crystal, method, remark, barrier height ΦBn [eV], barrier height ΦBp [eV]
I4/mcm Mo5Si3(100) on Imm2 SrSi6N8(100), r2SCAN+rVV10 with HSE06 band edges, this method failed a lab check: a barrier's change between two metals on one substrate, 1.86, 2.58
P4/mbm V3B2(100) on Pm-3m SrTiO3(110), r2SCAN+rVV10 with HSE06 band edges, this method failed a lab check: a barrier's change between two metals on one substrate, 0.0440, 3.29
"monoclinic NbAs2(20-1) on top of hexagonal MoS2(0001), fit 2", r2SCAN+rVV10 with HSE06 band edges, this method failed a lab check: a barrier's change between two metals on one substrate, 0.811, 0.636
I41/amd Sn(100) on R3m BaTiO3(11-20), r2SCAN+rVV10 with HSE06 band edges, this method failed a lab check: a barrier's change between two metals on one substrate, 0.191, 3.48
cubic YMg(100) on top of tetragonal AgLaOS(102), r2SCAN+rVV10 with HSE06 band edges, this method failed a lab check: a barrier's change between two metals on one substrate, 0.113, 2.28
hexagonal Zr2InN(0001) on top of monoclinic La2Si2O7(011), r2SCAN+rVV10 with HSE06 band edges, this method failed a lab check: a barrier's change between two metals on one substrate, 3.27, 3.67
tetragonal NbAs(103) on top of cubic BeTe(110), r2SCAN+rVV10 with HSE06 band edges, this method failed a lab check: a barrier's change between two metals on one substrate, 1.56, 0.828
hexagonal Mg(0001) on top of rhombohedral CdCl2(0001), r2SCAN+rVV10 with HSE06 band edges, this method failed a lab check: a barrier's change between two metals on one substrate, 0.118, 4.74
"cubic CuAu3(110) on top of orthorhombic Ba3P4(010), fit 3", r2SCAN+rVV10 with HSE06 band edges, this method failed a lab check: a barrier's change between two metals on one substrate, 0.459, 0.611
tetragonal CuAl2(101) on top of cubic Ge(100), r2SCAN+rVV10 with HSE06 band edges, this method failed a lab check: a barrier's change between two metals on one substrate, 0.678, -0.00723
"cubic Ta(110) on top of tetragonal AgAlSe2(101), fit 2", r2SCAN+rVV10 with HSE06 band edges, this method failed a lab check: a barrier's change between two metals on one substrate, 0.364, 1.95
ML ZrS3 in contact with Mg(10-10), r2SCAN+rVV10 with HSE06 band edges, "the sheet didn't stay whole; this method failed a lab check: a barrier's change between two contacts, against spectra", 0.164, 1.86